Computed values

F diffusion along the Σ3 (110) twist grain boundary in bcc Mo by RPBE (remark: the same calculation in r2SCAN missed its lab check) -> segregation energy relative to the most stable site in bulk Mo (negative = favourable) -0.69 eV
addition reaction Nb((CH₃)₃CN)(N(CH₃)₂)3 + SiH₂Cl₂ → Nb(SiH₂ClNC(CH₃)₃)(N(CH₃)₂)3Cl in the gas phase by ωB97X-D3(BJ) -> charge on the niobium centre in the product by Hirshfeld partitioning 0.83 e, charge on the silicon centre in the product by Hirshfeld partitioning 0.32 e
amorphous GaZnO_x (Ga/Zn = 5/1), Ga atom (bonded to 5 O; to 4 O without the defect; 3.67 Å from the defect) at an O vacancy (charge 0; the missing O was bonded to 3 Ga; nearest metals Ga at 1.4 Å, Ga at 1.6 Å, Ga at 2.6 Å, Ga at 3.3 Å and Ga at 3.3 Å) by LAK on r2SCAN geometries (remark: such values missed their lab check; a learned potential made the glass; includes a lasting rearrangement of the glass) -> ⁷¹Ga C_Q -19.5 MHz
Ta [Im3̄m], vacancy-assisted Bi migration, on Ta's site, paired with a vacancy of Ta by r²SCAN (remark: not checked against measurements) -> migration energy for three-dimensional diffusion 1.13 eV, highest saddle-point energy for solute jumps, relative to the most stable solute–vacancy pair 0.53 eV, vacancy–solute binding energy, positive for attraction 0.56 eV
m-ZrO₂, Al_{Zr}–C_{O} center, in its lowest form at each charge by HSE06 (remark: not checked against measurements) -> charge-state transition level (+1/+2) referenced to the VBM 3.29 eV, pressure coefficient of the (+2/+1) transition level relative to the valence band maximum -12 meV/GPa, ∂(E_CBM − ε(+2/+1))/∂P 8 meV/GPa
zinc-blende SiGe [F-43m], P on Si's site next to interstitial F, an ordered alloy, charge 0, Cs symmetry, local vibrational mode: the 6th highest of 7, in a phonon gap by r²SCAN (remark: its lab check passed, but had no case like this) -> harmonic vibrational wavenumber 261 1/cm
AlN(10-10), with one NH2 on each top Al and one H on each top N, reaction N-AlCl2* + NH2 → N-AlCl(NH2)* + Cl (ligand's substitution by a radical; following N-H* + AlCl3 → N-AlCl2* + HCl; the grafted Al is bonded to one N and two NH2 of the surface), 0.93 nm² cell by transition-state theory on rev-vdW-DF2//r2SCAN+rVV10 (remark: not checked against measurements; a barrierless path may exist; the products lie above the transition state) -> log10 of the barrier-crossing rate in s⁻¹ per vacant site from the gas phase at 100 °C and 1 Torr 0.1, log10 of the barrier-crossing rate in s⁻¹ per vacant site from the gas phase at 200 °C and 1 Torr 0.7, log10 of the barrier-crossing rate in s⁻¹ per vacant site from the gas phase at 300 °C and 1 Torr 1.1, log10 of the barrier-crossing rate in s⁻¹ per vacant site from the gas phase at 400 °C and 1 Torr 1.4, log10 of the rate constant (s⁻¹) for reaction from the adsorbed state at 100 °C 6.0, log10 of the rate constant (s⁻¹) for reaction from the adsorbed state at 200 °C 7.1
gaseous La(SMe)3, name: tris(methanethiolato)lanthanum by binary-encounter-Bethe (BEB) theory on G0W0 levels//ωB97X-D3(BJ) (remark: not checked against measurements) -> total electron ionization cross section at 10 eV 1.29 Å², total electron ionization cross section at 12 eV 3.93 Å², total electron ionization cross section at 15 eV 7.98 Å², total electron ionization cross section at 20 eV 14.5 Å², total electron ionization cross section at 30 eV 22.7 Å², total electron ionization cross section at 50 eV 28.2 Å²
Ia-3 In₂O₃ with 9.5×10²⁰ Ce atoms/cm³ occupying 3.12% of the In positions, periodic array of neutral dopants, site beside 6 O, at the undoped r2SCAN lattice, site symmetry 2 by r²SCAN (remark: the same calculation in HSE06 missed its lab check; another form is close in energy, and other methods may prefer it; dopant states pin the Fermi level, so the carrier count is an estimate) -> [m_opt(SOC) − m_opt(no SOC)]/m_opt(no SOC) for the rigid-band pristine host with the same number of electrons 0.0 %
heavily antimony-doped GaN (P63mc, 6.25% of the nitrogen replaced, 2.7×10²¹ dopant atoms/cm³), periodic array of neutral dopants, at the undoped r2SCAN lattice by r²SCAN (remark: not checked against measurements) -> mean stress-free linear lattice strain 2.348 %, Δc/c upon cell relaxation 2.606 %, eigenstrain perpendicular to the c axis 2.219 %, ratio of linear lattice strain to dopant concentration, ε/N 8.55 Å^3, calculated bandgap shift caused solely by the dopants' lattice strain -0.485 eV
zincblende ZnSe [F4̄3m], Cl_{Se}–V_{Zn} center, charge -1 by r²SCAN (remark: such values missed their lab check, which had only other elements) -> average change in selenium 3d binding energy from its perfect-crystal value for 3 atoms 3.0 Å from the defect center (initial-state approximation) -1.07 eV, average change in zinc 2p binding energy from its perfect-crystal value for 3 atoms 3.1 Å from the defect center (initial-state approximation) -0.09 eV, average change in zinc 2p binding energy from its perfect-crystal value for 4 atoms 4.2 Å from the defect center (initial-state approximation) -0.50 eV, average change in selenium 3d binding energy from its perfect-crystal value for 3 atoms 5.0 Å from the defect center (initial-state approximation) -0.12 eV, average change in zinc 2p binding energy from its perfect-crystal value for 3 atoms 5.0 Å from the defect center (initial-state approximation) -0.56 eV
corundum (Al₂O₃), point defect Pt_{Al}, charge -2, spin 1/2, about C1 symmetry, nucleus: O with 3 Al at 1.81 to 1.84 Å and 1 Pt at 2.01 Å, 2.01 Å from the atom with the most spin by HSE06 (remark: this charge is never the stable one) -> ¹⁷O principal hyperfine coupling constant (smallest in magnitude) 0.03 MHz, ¹⁷O A-tensor eigenvalue of intermediate magnitude 0.71 MHz, largest-magnitude principal value of the ¹⁷O hyperfine tensor -21.8 MHz, A_iso^core(¹⁷O) 4.88 MHz
reaction HfCp2N* + H* → HfCpN* + CpH* on Hf/N-terminated HfN(100) by rev-vdW-DF2 (remark: this method puts whole depositions too far uphill; an adsorbate's ring lies on the surface, and has nearly left its metal) -> reaction energy with each species adsorbed separately 0.69 eV
ferroelectric orthorhombic HfO₂, point defect Y_{Hf}, charge +1, spin 1, about C1 symmetry, nucleus: O with 3 Hf at 2.07 to 2.18 Å, 6.69 Å from the atom with the most spin by HSE06 (remark: a lower, rearranged state exists; the defect's images may have set the spin's place; the electron may be partly the host's own) -> isotropic ¹⁷O HFCC -3.29 MHz, ¹⁷O anisotropic hfi parameter (A∥ − a)/2 -3.56 MHz, ¹⁷O NQCC 0.92 MHz, asymmetry parameter of the electric-field-gradient (EFG) tensor 0.69, Voronoi spin population of the atom 0.040 electrons, PAW-sphere s spin population of the atom 0.001 electrons
initially bare Cu(100), after adsorbing 1.0 S per nm², 1.01 nm² cell by r2SCAN+rVV10 -> Bader charge state (average net charge) of newly added S attached to 4 Cu -0.71 e, average S–Cu bond length of added S bonded to 4 Cu 2.261 Å
beryllium-doped GaAlAs₂ (P-4m2) with [Be_Ga] = 1.4×10²¹ cm⁻³ (12.5% of that sublattice), ordered alloy, periodic array of neutral dopants, at the undoped r2SCAN lattice, no spin-orbit coupling by r²SCAN (remark: not checked against measurements) -> cell volume times rms matrix element of the dopant potential between valence states separated by 0.78 Å⁻¹ and lying 0.23 eV from the band edge 19 eV Å³